## protolytic elimination of HN(CH3)2 from SiH3N(CH3)2 + (CH3)2NNH2 to form SiH3NHN(CH3)2 in the gas phase
CCSD(T)//ωB97X-D3(BJ) results
remark: the same calculation in ωB97M-V missed its lab check on activation energies
activation enthalpy at 298 K (from separated reactants, singlet path): 92.0 kJ/mol

## Ca-Hf codoped zincblende Al0.67Sc0.33N with 8.33% and 8.33% of the cations replaced, respectively, fully relaxed, single Al24Sc16Hf4Ca4N48 SQS
r2SCAN+rVV10 results
remark: not checked against measurements
lattice constant a: 4.648 Å

## hexagonal HfB2 in P6/mmm, hexagonal, vacancy-mediated chromium diffusion, replacing hafnium, with a hafnium-site vacancy as its partner
RPBE on r2SCAN geometries results
remark: not checked against measurements; activation energies built on it missed their lab check
migration barrier (within the (001) plane): 5.38 eV
upper bound on the migration barrier (in all three dimensions): 8.31 eV
top of the highest hop in which the guest moves (above the lowest guest-vacancy pair): 3.47 eV

## Langmuir–Hinshelwood step MoOF4* + Si* → MoOF3* + SiF* on the (110) surface of Mo precovered with 10.7 Si per nm², supercell area of 1.12 nm²
r2SCAN+rVV10//rev-vdW-DF2 results
remark: the same calculation in rev-vdW-DF2 missed its lab check on clean surfaces' barriers; an adsorbed state may be short-lived; a lower path, on which other bonds change too, may exist; the barrier may be too low, as DFT didn't follow the whole path; DFT didn't follow the whole path
activation barrier from the separately adsorbed reactants: 0.78 eV

## amorphous In-Zn oxide (In:Zn = 1:3), Zn atom (bonded to 5 O at 1.93 to 2.45 Å), defect-free, quenched sample 7
LAK on r2SCAN geometries results
remark: such values missed their lab check; a learned potential made the glass
quadrupole coupling C_Q of ⁶⁷Zn: 30.0 MHz

## the reaction ScCp2Cl* → ScCp2* + Cl* on Sc/Si-terminated ScSi(010) (axes c < a < b)
r2SCAN+rVV10//rev-vdW-DF2 results
remark: this method puts whole depositions too far uphill
reaction energy (each species adsorbed separately): -0.07 eV

## gas-phase ligand exchange TiHCpCl2 + SiH4 → TiH2CpCl + SiH3Cl
transition-state theory with Eckart tunneling on PW6B95-D3(BJ)//ωB97X-D3(BJ) results
remark: not checked against measurements
log10 of the rate constant in cm³ molecule⁻¹ s⁻¹ (100 °C, high-pressure limit): -25.9
log10 of the rate constant in cm³ molecule⁻¹ s⁻¹ (200 °C, high-pressure limit): -23.3
log10 of the rate constant in cm³ molecule⁻¹ s⁻¹ (300 °C, high-pressure limit): -21.6
log10 of the rate constant in cm³ molecule⁻¹ s⁻¹ (400 °C, high-pressure limit): -20.4

## Cu diffusion along the Σ11 (113)[1-10] symmetric tilt grain boundary in fcc Al
DFT (PBEsol) results
remark: the same calculation in r2SCAN missed its lab check
activation energy including any defect formation (along [1-10]): 1.05 eV
activation energy including any defect formation (along [33-2]): 1.30 eV
activation energy in the easiest direction minus the bulk's: -0.29 eV
activation energy in the easiest direction minus the bulk's, plus the segregation energy: -0.35 eV

## the reaction SiH3Cl* → SiH2Cl* + H* on Si-terminated C54-TiSi2(111) precovered with 4.4 CH3CH(CH3)O per nm², 1.36 nm² cell
harmonic transition-state theory on RPBE//rev-vdW-DF2 results
remark: the surface itself rearranges; the layer rearranges into a lower form than its reference; an adsorbed state may be short-lived; the layer has a lower arrangement that the search missed; counts from the reactant's rearranged layer; the top may be too high, as its layer is in a higher form than the reactant's; the search may have missed a lower arrangement of the layer
log10 of the forward rate constant in s⁻¹ (200 °C): -5.1
log10 of the forward rate constant in s⁻¹ (300 °C): -2.4
log10 of the forward rate constant in s⁻¹ (400 °C): -0.5

## H added to a regular As-As bond near the interface of Al2O3 on the As-terminated (001) face of In0.5Ga0.5As, in In0.5Ga0.5As, 1.2 Å from the lower As-terminated In0.5Ga0.5As(001)/Al2O3 interface (no. 2)
r2SCAN meta-GGA results
remark: one site in one model; a lower state of another sort isn't counted; the passivant doesn't stay bonded at the defect; not checked against measurements
binding energy (positive if bound) relative to a free H atom (Fermi level at the VBM of In0.5Ga0.5As): 2.82 eV
binding energy (positive if bound) relative to a free H atom (Fermi level at mid-gap of In0.5Ga0.5As): 2.73 eV
binding energy (positive if bound) relative to a free H atom (Fermi level at the CBM of In0.5Ga0.5As): 2.63 eV

## RhAl in Pm-3m, Ni migration by the vacancy mechanism, on Al's site, paired with a vacancy of Al
RPBE on r2SCAN geometries results
remark: the same calculation in r2SCAN missed its lab check
activation energy of diffusion at a fixed vacancy concentration: 2.73 eV

## Cl substituting for Mo at the coincidence interface of tetragonal MoSi2(110) with O-terminated α-quartz SiO2(0001), one solute atom per 1.59 nm², matched at 9:7 surface cells, rotated by 19°, SiO2 strained by 4.4% and 4%
r2SCAN meta-GGA results
remark: not checked against measurements; an idealized interface, with no sites tried inside the SiO2; the partner has distorted; a lower, rearranged form isn't counted; the conductor would break within itself first; the fracture surfaces are metastable; the bare oxygen-rich face may have a lower form
free-surface segregation energy from a substitutional site in bulk MoSi2 (negative if bound) (solute on the MoSi2 fracture surface): -8.69 eV

## bilayer of GaSe-type GaInSe2 (Se-In-Ga-Se from the bottom) on ZrSe2 in AbC AbbA stacking, stacking order: bottom → top, anions: uppercase, in-plane lattices: strained to match
rev-vdW-DF2 results
remark: not checked against measurements
electrostatic potential step (vacuum above minus below): 298.7 mV
interlayer shear mode of rigid layers: 15.0 cm-1
interlayer breathing mode of rigid layers: 28.3 cm-1

## alpha-Ge, nitrogen substitutional paired with a carbon substitutional, at the measured lattice, charge 0, spin 1/2, about C3v symmetry, nucleus: C with 3 Ge at 1.99 Å, part of the defect and with the most spin
PBEsol on HSE06 geometries results
isotropic ¹³C hyperfine coupling a: 38.6 MHz
axial ¹³C hyperfine coupling b (A∥ = a + 2b): 27.4 MHz
net spin on the atom (in its Voronoi cell): 0.324 electrons

## 4-atom Nb cluster on α-SiO2(101) (cristobalite) with a surface F density of 4.9 nm⁻², best structure from the search, no reaction with the substrate
rev-vdW-DF2 results
remark: the same calculation in r2SCAN+rVV10 missed its lab check; rests on an intact structure that is metastable against reacting with the surface; the program warned about an electronic state
binding energy per atom against free atoms (positive if bound): 4.24 eV

## zinc-blende ZnSe in F-43m, cubic, substitutional germanium on the zinc site, neutral point defects, number density 1·10²⁰ cm⁻³
PBEsol (partly with r2SCAN force constants) + T-matrix and Boltzmann transport results
remark: the same calculation in r2SCAN missed its lab check; from a small supercell, whose images affect the defect strongly
mean phonon-defect scattering rate from the mass change alone (0.5 THz): 0.00025 ns⁻¹
mean phonon-defect scattering rate from the mass change alone (1 THz): 0.0063 ns⁻¹
mean phonon-defect scattering rate from the mass change alone (1.5 THz): 0.091 ns⁻¹
mean phonon-defect scattering rate from the mass change alone (2 THz): 0.56 ns⁻¹
mean phonon-defect scattering rate from the mass change alone (3 THz): 0.36 ns⁻¹

## (0001)-oriented AlN with three-quarters of a monolayer of fluorine atoms, referenced to the topmost aluminum layer, Cl atom (bonded to Si) of intact adsorbed SiCl4, adsorbed at a surface density of 1.00 × 10¹⁴ per cm²
r2SCAN ΔSCF on r2SCAN+rVV10 geometries results
remark: not checked against measurements; the slab has an unscreened polarization field; at best metastable, as a reacted form is lower; a bond of the surface opens
core-level Cl 2p3/2 binding-energy shift (relative to Cl bonded to Si in gaseous SiCl4): 0.25 eV
initial-state part of the Cl 2p3/2 shift (relative to Cl bonded to Si in gaseous SiCl4): 1.28 eV
final-state (screening) part of the Cl 2p3/2 shift (relative to Cl bonded to Si in gaseous SiCl4): -1.03 eV

## W(110) slab with a p(2×1) array of O adatoms in threefold-coordinated hollows (½ monolayer), N atom (in C2H6N; bonded to 2 C, and to 2 W of the surface) of the adsorbed product of the step Ti(NMe2)4 → Ti(NMe2)3* + NMe2*, adsorbed at a surface density of 0.88 × 10¹⁴ per cm²
r2SCAN+rVV10 results
remark: the product may have lower forms
shortest bond length N-C: 1.46 Å
longest bond length N-C: 1.48 Å
shortest bond length N-W (to the surface): 2.14 Å
longest bond length N-W (to the surface): 2.23 Å
height above the adsorbate-free surface's top heavy atom: 0.7 Å

## bixbyite In2O3 in Ia-3, cubic, substitutional gallium on the indium site paired with substitutional gallium on the indium site, charge +1, spin 1/2, on the In site with 6 O at a mean 2.18 Å and the In site with 6 O at a mean 2.19 Å, about C1 symmetry, nucleus: In with 6 O at 2.09 to 2.32 Å, 4.85 Å from the atom with the most spin
DD-PBE0 on HSE06 geometries results
quadrupole coupling eQVzz/h of ¹¹⁵In: -197 MHz
net spin on the atom (in its Voronoi cell): 0.000 electrons

## amorphous In-Ga-Zn oxide (In:Ga:Zn = 4:2:3), In atom (neighbours O at 2.11, 2.13, 2.14, 2.15 and 2.18 Å; nearest metal Zn at 3.11 Å; 7.48 Å from the defect) at an O vacancy holding one H (charge 0; as H on metal; the missing O was bonded to 2 In and 1 Zn; nearest metals Zn at 1.8 Å, In at 1.8 Å, In at 3.3 Å, Ga at 3.5 Å and In at 3.5 Å)
HSE06 on r2SCAN geometries results
remark: a learned potential made the glass; it may ionize in a larger cell; this form is never the stable one in HSE06
net s spin on the atom (in its PAW sphere): 0.003 electrons
net p spin on the atom (in its PAW sphere): 0.002 electrons
net d spin on the atom (in its PAW sphere): 0.000 electrons

## Mo3Al in Pm-3n, Cd on Al's site, rich limits set by the pure elements or spontaneous vacancies, ignoring other compounds
optB86b-vdW on r2SCAN geometries results
remark: not checked against measurements
solution energy (Mo-rich, Cd from bulk Cd): 1.30 eV
solution energy (Al-rich, Cd from bulk Cd): 2.21 eV

## the gas-phase silylation WOF4 + SiHCl3 → WO(SiCl3)F3 + HF
ωB97M-V//ωB97X-D3(BJ) results
remark: not checked against measurements
reaction enthalpy at 298 K: 131.2 kJ/mol
Gibbs energy of reaction at 100 °C and 1 bar: 135.1 kJ/mol
Gibbs energy of reaction at 200 °C and 1 bar: 136.9 kJ/mol
Gibbs energy of reaction at 300 °C and 1 bar: 138.8 kJ/mol
Gibbs energy of reaction at 400 °C and 1 bar: 140.6 kJ/mol

## amorphous oxide with a metal composition of In:Ga:Zn = 2:1:1, O atom (bonded to 1 In, 1 Ga and 2 Zn; 3.71 Å from the defect) at interstitial H (charge -1; as a hydroxyl; nearest metals Ga at 2.2 Å, Zn at 2.3 Å, In at 2.4 Å, In at 3.0 Å and In at 3.0 Å)
r2SCAN meta-GGA results
remark: not checked against measurements; a learned potential made the glass; it may ionize in a larger cell; metals trap two of the electrons, and in HSE06 such forms are almost never as stable as charge +1; without the cell's charged background, about 0.2 eV higher per unit of positive charge; with the core hole its sign may differ
initial-state O 1s binding-energy shift (relative to its element's mean in the defect-free film): -0.15 eV
initial-state O 1s binding-energy shift (relative to the same atom without the defect): 0.13 eV

## C in Fd-3m, interstitial C next to interstitial C, charge 0, C1 symmetry, local vibrational mode: the 3rd highest of 5 found about its light atoms, mostly of atoms other than the defect's C and C
HSE06 at r2SCAN's lattice results
remark: the defect has a further local mode, which wasn't calculated
harmonic wavenumber: 1750 cm-1